Relaxed structures from a DFT study of the ligand transfer F* + Hhfac → hfac* + HF, which hands hfac to a top Ga atom (originally bonded to 3 N and 3 F) on GaN(0001), with three F for every four top Ga atoms

They can include metastable forms and reference structures, such as a clean host or a free molecule. Learned potentials proposed many of the starting structures, and made any amorphous part.

A slab (C5F18Ga64H14N64O2), relaxed in r2SCAN+rVV10 with the first 76 atoms held:
167
Lattice="12.7081 0 0 -6.3541 11.0056 0 0 0 30" pbc="T T F"
H 1.577 0.924 6
H 4.777 0.924 6
H 7.931 0.924 6
H 11.131 0.924 6
H 0 3.655 6
H 6.354 3.655 6
H -1.6 6.427 6
H 1.6 6.427 6
H 4.754 6.427 6
H 7.954 6.427 6
H -3.177 9.158 6
H 3.177 9.158 6
N 1.592 0.915 7.02
N 4.763 0.915 7.02
N 7.946 0.915 7.02
N 11.117 0.915 7.02
N 0 3.672 7.02
N 3.177 3.668 6.953
N 6.354 3.672 7.02
N 9.531 3.668 6.953
N -1.585 6.418 7.02
N 1.586 6.418 7.02
N 4.769 6.418 7.02
N 7.94 6.418 7.02
N -3.177 9.175 7.02
N 0 9.171 6.953
N 3.177 9.175 7.02
N 6.354 9.171 6.953
Ga 0 1.834 7.64
Ga 6.354 1.834 7.64
Ga 3.177 1.913 7.603
Ga 9.531 1.913 7.603
Ga -1.657 4.546 7.603
Ga 1.657 4.546 7.603
Ga 4.697 4.546 7.603
Ga 8.011 4.546 7.603
Ga -3.177 7.337 7.64
Ga 3.177 7.337 7.64
Ga 0 7.416 7.603
Ga 6.354 7.416 7.603
Ga -4.834 10.049 7.603
Ga -1.52 10.049 7.603
Ga 1.52 10.049 7.603
Ga 4.834 10.049 7.603
N 0 1.834 9.559
N 3.177 1.834 9.559
N 6.354 1.834 9.559
N 9.531 1.834 9.559
N -1.589 4.586 9.559
N 1.589 4.586 9.559
N 4.766 4.586 9.559
N 7.943 4.586 9.559
N -3.177 7.337 9.559
N 0 7.337 9.559
N 3.177 7.337 9.559
N 6.354 7.337 9.559
N -4.766 10.088 9.559
N -1.589 10.088 9.559
N 1.589 10.088 9.559
N 4.766 10.088 9.559
Ga 1.589 0.917 10.197
Ga 4.766 0.917 10.197
Ga 7.943 0.917 10.197
Ga 11.12 0.917 10.197
Ga 0 3.668 10.197
Ga 3.177 3.668 10.197
Ga 6.354 3.668 10.197
Ga 9.531 3.668 10.197
Ga -1.589 6.42 10.197
Ga 1.588 6.42 10.197
Ga 4.765 6.42 10.197
Ga 7.943 6.42 10.197
Ga -3.177 9.171 10.197
Ga 0 9.171 10.197
Ga 3.177 9.171 10.197
Ga 6.354 9.171 10.197
N 4.761 0.92 12.129
N 7.96 0.909 12.093
N 11.141 0.905 12.129
N -0.019 3.655 12.148
N 6.347 3.69 12.126
N 9.497 3.674 12.118
N -1.6 6.435 12.118
N 1.585 6.409 12.139
N 3.189 9.149 12.147
N 0.022 9.214 12.131
N 6.371 9.158 12.142
N 1.59 0.922 12.166
N 3.147 3.659 12.162
N 4.754 6.417 12.16
N 7.949 6.419 12.167
N -3.154 9.173 12.159
Ga 6.376 1.835 12.702
Ga 9.535 1.831 12.73
Ga -1.626 4.587 12.73
Ga -0.003 7.374 12.713
Ga -0.008 1.829 12.827
Ga 3.195 1.827 12.834
Ga 1.555 4.579 12.828
Ga 4.742 4.565 12.793
Ga 7.929 4.578 12.835
Ga -3.171 7.341 12.815
Ga 3.156 7.321 12.819
Ga 6.352 7.327 12.795
Ga -4.751 10.085 12.782
Ga -1.561 10.109 12.822
Ga 1.626 10.113 12.797
Ga 4.779 10.077 12.772
N 6.436 1.841 14.562
N 9.559 1.813 14.61
N -1.704 4.615 14.635
N -0.036 7.448 14.609
N 4.723 4.548 14.733
N 4.801 10.049 14.714
N -4.749 10.069 14.739
N 1.699 10.155 14.739
N -0.015 1.822 14.816
N 3.225 1.795 14.811
N 1.492 4.585 14.796
N 7.91 4.573 14.824
N -3.149 7.338 14.796
N 3.114 7.293 14.804
N 6.343 7.324 14.771
N -1.538 10.13 14.786
Ga -1.51 6.409 15.224
Ga 1.611 0.916 15.339
Ga 4.741 6.364 15.333
Ga 1.416 6.454 15.347
Ga 6.369 9.156 15.286
Ga 11.049 0.896 15.358
Ga 4.957 0.993 15.423
Ga 7.961 1.003 15.413
Ga 9.511 3.548 15.396
Ga 6.309 3.57 15.354
Ga -0.179 3.7 15.393
Ga 7.953 6.409 15.409
Ga -3.121 9.193 15.37
Ga 3.195 9.157 15.375
Ga 0.106 9.274 15.393
Ga 3.14 3.645 15.453
F 6.439 0.219 16.63
F 8.16 2.586 16.647
F -0.255 5.789 16.618
F 5.219 2.655 16.676
F -1.598 3.146 16.685
F 1.007 8.467 16.79
F 10.129 0.39 16.856
F 1.397 0.626 17.146
F 2.57 3.598 17.13
F 4.924 6.098 17.102
O 4.047 8.726 17.09
F -3.092 9.317 17.138
F 7.965 6.515 17.175
O 6.674 9.518 17.375
H -5.421 10.396 17.412
F 2.412 6.518 17.755
C 4.24 8.04 18.112
C 6.501 8.892 18.54
C 3.077 7.208 18.707
C 5.427 8.145 18.884
F 2.222 8.044 19.293
F -4.136 8.129 19.399
F -4.52 10.265 19.431
F 3.511 6.336 19.605
C -5.068 9.056 19.558
H 5.472 7.616 19.823
F 7.152 8.947 20.802

A slab (C5F18Ga64H14N64O2), relaxed in r2SCAN+rVV10 with the first 76 atoms held:
167
Lattice="12.7081 0 0 -6.3541 11.0056 0 0 0 30" pbc="T T F"
H 1.577 0.924 6
H 4.777 0.924 6
H 7.931 0.924 6
H 11.131 0.924 6
H 0 3.655 6
H 6.354 3.655 6
H -1.6 6.427 6
H 1.6 6.427 6
H 4.754 6.427 6
H 7.954 6.427 6
H -3.177 9.158 6
H 3.177 9.158 6
N 1.592 0.915 7.02
N 4.763 0.915 7.02
N 7.946 0.915 7.02
N 11.117 0.915 7.02
N 0 3.672 7.02
N 3.177 3.668 6.953
N 6.354 3.672 7.02
N 9.531 3.668 6.953
N -1.585 6.418 7.02
N 1.586 6.418 7.02
N 4.769 6.418 7.02
N 7.94 6.418 7.02
N -3.177 9.175 7.02
N 0 9.171 6.953
N 3.177 9.175 7.02
N 6.354 9.171 6.953
Ga 0 1.834 7.64
Ga 6.354 1.834 7.64
Ga 3.177 1.913 7.603
Ga 9.531 1.913 7.603
Ga -1.657 4.546 7.603
Ga 1.657 4.546 7.603
Ga 4.697 4.546 7.603
Ga 8.011 4.546 7.603
Ga -3.177 7.337 7.64
Ga 3.177 7.337 7.64
Ga 0 7.416 7.603
Ga 6.354 7.416 7.603
Ga -4.834 10.049 7.603
Ga -1.52 10.049 7.603
Ga 1.52 10.049 7.603
Ga 4.834 10.049 7.603
N 0 1.834 9.559
N 3.177 1.834 9.559
N 6.354 1.834 9.559
N 9.531 1.834 9.559
N -1.589 4.586 9.559
N 1.589 4.586 9.559
N 4.766 4.586 9.559
N 7.943 4.586 9.559
N -3.177 7.337 9.559
N 0 7.337 9.559
N 3.177 7.337 9.559
N 6.354 7.337 9.559
N -4.766 10.088 9.559
N -1.589 10.088 9.559
N 1.589 10.088 9.559
N 4.766 10.088 9.559
Ga 1.589 0.917 10.197
Ga 4.766 0.917 10.197
Ga 7.943 0.917 10.197
Ga 11.12 0.917 10.197
Ga 0 3.668 10.197
Ga 3.177 3.668 10.197
Ga 6.354 3.668 10.197
Ga 9.531 3.668 10.197
Ga -1.589 6.42 10.197
Ga 1.588 6.42 10.197
Ga 4.765 6.42 10.197
Ga 7.943 6.42 10.197
Ga -3.177 9.171 10.197
Ga 0 9.171 10.197
Ga 3.177 9.171 10.197
Ga 6.354 9.171 10.197
N 1.584 0.94 12.134
N 4.749 0.949 12.136
N 11.086 0.904 12.11
N -0.003 3.644 12.131
N -1.6 6.428 12.136
N 1.579 6.393 12.133
N 4.776 6.44 12.146
N -3.165 9.17 12.119
N 0.032 9.163 12.126
N 3.162 9.153 12.12
N 6.385 9.171 12.117
N 7.909 0.901 12.16
N 3.182 3.694 12.164
N 6.369 3.676 12.176
N 9.533 3.663 12.152
N 7.96 6.419 12.171
Ga -1.56 10.097 12.688
Ga 4.768 10.063 12.709
Ga -0.041 1.804 12.778
Ga 6.335 1.84 12.829
Ga 9.505 1.818 12.778
Ga 3.154 1.868 12.814
Ga -1.571 4.587 12.769
Ga 1.563 4.565 12.818
Ga 4.778 4.613 12.822
Ga 7.968 4.587 12.848
Ga 0 7.329 12.768
Ga 3.157 7.327 12.768
Ga -3.167 7.358 12.819
Ga 6.373 7.354 12.8
Ga -4.745 10.112 12.753
Ga 1.607 10.07 12.831
N 4.789 10.021 14.587
N -1.502 10.099 14.582
N -0.122 1.727 14.686
N 9.463 1.798 14.722
N -1.535 4.612 14.694
N 0.004 7.325 14.699
N 3.104 7.315 14.694
N -4.7 10.126 14.675
N 6.288 1.824 14.809
N 3.135 1.894 14.785
N 1.504 4.537 14.785
N 4.798 4.671 14.778
N -3.143 7.422 14.796
N 6.395 7.391 14.764
N 1.639 10.04 14.82
N 8.027 4.585 14.852
Ga 4.658 0.86 15.268
Ga 9.673 3.608 15.311
Ga 1.552 6.377 15.317
Ga 4.748 6.556 15.326
Ga 0.011 9.143 15.319
Ga -3.092 9.312 15.273
Ga 6.387 9.276 15.309
Ga 11.026 0.795 15.354
Ga 7.903 0.888 15.398
Ga -0.057 3.496 15.43
Ga 3.159 3.736 15.432
Ga 6.361 3.695 15.428
Ga -1.57 6.432 15.356
Ga 7.981 6.466 15.427
Ga 3.303 9.153 15.428
Ga 1.494 0.929 15.475
F -2.91 10.855 16.613
F 1.244 2.351 16.737
F 10.982 2.975 16.665
F 4.51 8.069 16.673
F 6.521 10.62 16.684
F 3.711 10.888 16.715
F 3.256 4.511 17.042
F -0.599 9.147 16.998
F -1.514 6.317 17.123
O 1.582 7.013 17.137
F 7.635 0.855 17.194
F 6.361 3.676 17.185
F 7.879 6.788 17.158
F 0.474 4.63 17.621
H 1.756 10.586 17.836
O 1.859 9.586 17.997
C 1.105 6.824 18.286
C 0.702 5.399 18.708
C 1.217 9.145 19.024
C 0.952 7.817 19.257
F 1.704 4.851 19.392
F -0.383 5.384 19.468
F -0.423 10.739 19.539
C 0.707 10.206 20.005
F 7.968 0.173 20.134
H 0.487 7.548 20.192
F 0.468 9.682 21.209

A slab (C5F17Ga64H13N64O2), relaxed in r2SCAN+rVV10 with the first 76 atoms held:
165
Lattice="12.7081 0 0 -6.3541 11.0056 0 0 0 30" pbc="T T F"
H 1.577 0.924 6
H 4.777 0.924 6
H 7.931 0.924 6
H 11.131 0.924 6
H 0 3.655 6
H 6.354 3.655 6
H -1.6 6.427 6
H 1.6 6.427 6
H 4.754 6.427 6
H 7.954 6.427 6
H -3.177 9.158 6
H 3.177 9.158 6
N 1.592 0.915 7.02
N 4.763 0.915 7.02
N 7.946 0.915 7.02
N 11.117 0.915 7.02
N 0 3.672 7.02
N 3.177 3.668 6.953
N 6.354 3.672 7.02
N 9.531 3.668 6.953
N -1.585 6.418 7.02
N 1.586 6.418 7.02
N 4.769 6.418 7.02
N 7.94 6.418 7.02
N -3.177 9.175 7.02
N 0 9.171 6.953
N 3.177 9.175 7.02
N 6.354 9.171 6.953
Ga 0 1.834 7.64
Ga 6.354 1.834 7.64
Ga 3.177 1.913 7.603
Ga 9.531 1.913 7.603
Ga -1.657 4.546 7.603
Ga 1.657 4.546 7.603
Ga 4.697 4.546 7.603
Ga 8.011 4.546 7.603
Ga -3.177 7.337 7.64
Ga 3.177 7.337 7.64
Ga 0 7.416 7.603
Ga 6.354 7.416 7.603
Ga -4.834 10.049 7.603
Ga -1.52 10.049 7.603
Ga 1.52 10.049 7.603
Ga 4.834 10.049 7.603
N 0 1.834 9.559
N 3.177 1.834 9.559
N 6.354 1.834 9.559
N 9.531 1.834 9.559
N -1.589 4.586 9.559
N 1.589 4.586 9.559
N 4.766 4.586 9.559
N 7.943 4.586 9.559
N -3.177 7.337 9.559
N 0 7.337 9.559
N 3.177 7.337 9.559
N 6.354 7.337 9.559
N -4.766 10.088 9.559
N -1.589 10.088 9.559
N 1.589 10.088 9.559
N 4.766 10.088 9.559
Ga 1.589 0.917 10.197
Ga 4.766 0.917 10.197
Ga 7.943 0.917 10.197
Ga 11.12 0.917 10.197
Ga 0 3.668 10.197
Ga 3.177 3.668 10.197
Ga 6.354 3.668 10.197
Ga 9.531 3.668 10.197
Ga -1.589 6.42 10.197
Ga 1.588 6.42 10.197
Ga 4.765 6.42 10.197
Ga 7.943 6.42 10.197
Ga -3.177 9.171 10.197
Ga 0 9.171 10.197
Ga 3.177 9.171 10.197
Ga 6.354 9.171 10.197
N 1.571 0.932 12.126
N 4.757 0.922 12.145
N 7.926 0.922 12.133
N 11.113 0.904 12.147
N -0.011 3.68 12.137
N 3.175 3.661 12.15
N -1.58 6.437 12.138
N 7.929 6.398 12.139
N 1.591 6.452 12.126
N -3.187 9.169 12.085
N 0.009 9.177 12.113
N 3.218 9.171 12.142
N 6.348 3.636 12.176
N 9.554 3.694 12.151
N 4.779 6.397 12.162
N 6.349 9.155 12.163
Ga 1.582 4.614 12.721
Ga -3.193 7.352 12.74
Ga -1.604 10.068 12.73
Ga 1.607 10.079 12.739
Ga -0.02 1.84 12.788
Ga 3.159 1.815 12.794
Ga 9.52 1.846 12.763
Ga -1.569 4.625 12.823
Ga 4.762 4.562 12.82
Ga 7.944 4.565 12.81
Ga 3.195 7.338 12.775
Ga 6.367 7.324 12.836
Ga -0.004 7.367 12.792
Ga -4.753 10.091 12.75
Ga 6.343 1.796 12.855
Ga 4.793 10.092 12.86
N 1.577 4.678 14.64
N -3.221 7.384 14.621
N -1.619 10.016 14.613
N 1.63 10.037 14.643
N -4.707 10.121 14.635
N -0.048 1.863 14.71
N 9.472 1.877 14.667
N 3.21 7.333 14.712
N 3.135 1.805 14.773
N 4.719 4.521 14.819
N 7.941 4.527 14.767
N -1.511 4.693 14.83
N 6.382 7.295 14.832
N 0.003 7.399 14.752
N 6.319 1.727 14.867
N 4.828 10.094 14.894
Ga 3.041 3.632 15.253
Ga 0.073 3.66 15.348
Ga 1.583 6.491 15.289
Ga 3.19 9.184 15.344
Ga -0.026 9.254 15.327
Ga 4.678 0.746 15.377
Ga 7.989 0.805 15.375
Ga 1.498 0.875 15.394
Ga 6.35 3.598 15.407
Ga 9.63 3.688 15.362
Ga 4.768 6.39 15.375
Ga 8.053 6.385 15.371
Ga -1.67 6.586 15.394
Ga -3.187 9.173 15.449
Ga 6.534 9.193 15.418
Ga 11.041 1.016 15.47
F 9.298 0.327 16.717
F 10.88 2.7 16.679
F 1.543 3.13 16.658
F 9.317 5.707 16.69
F -1.765 8.06 16.684
F -4.774 8.53 16.684
F 0.039 10.507 16.728
F -2.876 10.941 16.69
F 0.367 0.179 16.75
O 2.375 8.487 16.989
O 0.984 6.027 17.073
F 4.524 6.454 17.148
F 6.433 3.592 17.176
F 4.771 9.29 17.816
C 2.741 8.124 18.143
C 1.248 6.209 18.304
F -0.529 4.69 18.652
C 3.908 8.894 18.779
C 2.105 7.132 18.88
C 0.569 5.182 19.227
F 3.449 9.987 19.389
F 1.411 4.17 19.47
F 4.572 8.16 19.66
H 2.343 7.023 19.929
F 0.23 5.732 20.397
